{"formula": "Ta3GeSi5", "sg": "C2", "xc": "PET-OMat-S (machine-learned potential)", "remark": "without LO-TO splitting", "ω_max(Γ) [cm-1]": 395}
{"formula": "orthorhombic OsPtO4", "sg": "Cmmm, #65", "xc": "MACE-MPA-0 (machine-learned potential)", "remark": "without LO-TO splitting", "ω_max(Γ) [cm-1]": 583}
{"formula": "tetragonal Ni2ZnGa", "sg": "P4/mmm, #123", "xc": "PBEsol", "remark": "without LO-TO splitting", "ω_max(Γ) [cm-1]": 234}
{"formula": "orthorhombic Ga4AlSb5", "sg": "Imm2, #44", "xc": "PET-MAD-S 1.6 (machine-learned potential)", "remark": "without LO-TO splitting", "ω_max(Γ) [cm-1]": 316}
{"formula": "tetragonal KCo2SbAs", "sg": "I4mm, #107", "xc": "SevenNet-0 (machine-learned potential)", "remark": "without LO-TO splitting", "ω_max(Γ) [cm-1]": 267}
{"formula": "TaW2MoN4", "sg": "P3m1", "xc": "PBE", "remark": "without LO-TO splitting", "ω_max(Γ) [cm-1]": 572}
{"formula": "rhombohedral Zn2PBr", "sg": "R3m, #160", "xc": "PET-OMat-S+D3(BJ) (machine-learned potential)", "remark": "without LO-TO splitting", "ω_max(Γ) [cm-1]": 352}
{"formula": "Sn2Si3CGe4", "sg": "Cm", "xc": "PBE", "remark": "without LO-TO splitting", "ω_max(Γ) [cm-1]": 667}
{"formula": "orthorhombic CaCdS2O8", "sg": "Amm2, #38", "xc": "PBEsol", "remark": "without LO-TO splitting", "ω_max(Γ) [cm-1]": 1122}
{"formula": "rhombohedral Cd2Zn3S3Se2", "sg": "R3m, #160", "xc": "PET-OMat-S (machine-learned potential)", "remark": "without LO-TO splitting", "ω_max(Γ) [cm-1]": 315}
{"formula": "Zn5S2Se2Te", "sg": "I-4m2", "xc": "PBE", "remark": "without LO-TO splitting", "ω_max(Γ) [cm-1]": 289}
{"formula": "orthorhombic Ru2GeSi", "sg": "Pmn21, #31", "xc": "PBEsol", "remark": "without LO-TO splitting", "ω_max(Γ) [cm-1]": 396}
{"formula": "rhombohedral Sn2GeSi", "sg": "R3m, #160", "xc": "PET-OMAD-S (machine-learned potential)", "remark": "without LO-TO splitting", "ω_max(Γ) [cm-1]": 330}
{"formula": "CdZn3S2Se2", "sg": "P3m1", "xc": "PET-OMat-S+D3(BJ) (machine-learned potential)", "remark": "without LO-TO splitting", "ω_max(Γ) [cm-1]": 320}
{"formula": "tetragonal Li2MnCoAs2", "sg": "P-4m2, #115", "xc": "PET-OMat-S (machine-learned potential)", "remark": "without LO-TO splitting", "ω_max(Γ) [cm-1]": 337}
{"formula": "orthorhombic Nb2WMo3", "sg": "Cmm2, #35", "xc": "PET-OMat-S (machine-learned potential)", "remark": "without LO-TO splitting", "ω_max(Γ) [cm-1]": 244}
{"formula": "hexagonal Ca3SSe2", "sg": "P-6m2, #187", "xc": "PET-OMat-S (machine-learned potential)", "remark": "without LO-TO splitting", "ω_max(Γ) [cm-1]": 280}
{"formula": "monoclinic Ge2BiSbTe5", "sg": "Cm, #8", "xc": "PET-OMat-S (machine-learned potential)", "remark": "without LO-TO splitting", "ω_max(Γ) [cm-1]": 166}
{"formula": "monoclinic W2MoS3Se3", "sg": "Cm, #8", "xc": "PET-OMat-S+D3(BJ) (machine-learned potential)", "remark": "without LO-TO splitting", "ω_max(Γ) [cm-1]": 419}
{"formula": "monoclinic Sb6SSe2Te6", "sg": "Cm, #8", "xc": "SevenNet-l3i5+D3(BJ) (machine-learned potential)", "remark": "without LO-TO splitting", "ω_max(Γ) [cm-1]": 201}
{"formula": "monoclinic ZrTiGe2Si2", "sg": "C2, #5", "xc": "PET-OMAD-S (machine-learned potential)", "remark": "without LO-TO splitting", "ω_max(Γ) [cm-1]": 366}
{"formula": "orthorhombic HfZr2N3", "sg": "Immm, #71", "xc": "PBE", "remark": "without LO-TO splitting", "ω_max(Γ) [cm-1]": 497}
{"formula": "monoclinic RuNiGe2", "sg": "P21/m, #11", "xc": "PET-OMat-S (machine-learned potential)", "remark": "without LO-TO splitting", "ω_max(Γ) [cm-1]": 264}
{"formula": "trigonal NiCuAl3", "sg": "P-3m1, #164", "xc": "SevenNet-l3i5 (machine-learned potential)", "remark": "without LO-TO splitting", "ω_max(Γ) [cm-1]": 381}